H-covered Si(001)-2×1, strained by −1.5% in its plane, reaction Si2H6(g) + H* → SiH3* + SiH4(g) (exchange with a surface group; the molecule's Si atom gives one of its own H atoms to the leaving group, and takes the surface's) at a surface Si atom, 2.29 nm² cell; RPBE//r2SCAN+rVV10 (remark: not checked against measurements); adsorption energy before reaction (negative if bound) 0.41 eV; reaction energy (from the separated reactants to the separated products) -0.09 eV; reaction energy (from the separated reactants to the adsorbed products, before desorption) 0.08 eV; desorption energy of the gaseous product -0.18 eV
α-quartz SiO2(0001) at a coverage of 9.7 F nm⁻², etch step (*O)2SiF2 + CHF3(g) → (*O)SiF3 + *OCHF2 (CHF3 breaking the Si-O back bond), 1.44 nm² surface cell; r2SCAN+rVV10 (remark: not checked against measurements); adsorption energy before reaction (negative if bound) -0.24 eV; reaction energy (from the separated reactants to the product) 1.05 eV; reaction energy (from the separated reactants to the product, at the best site found) 0.61 eV